formula & symmetry & system & theory & elastic strain energy [meV atom⁻¹] & shear component of the stress tensor [GPa] \\
\hline
zirconium titanate & Cmmm, #65 & sheared by +1.5% between the [100] and [010] axes & PBE & 0.331 & 0.592 \\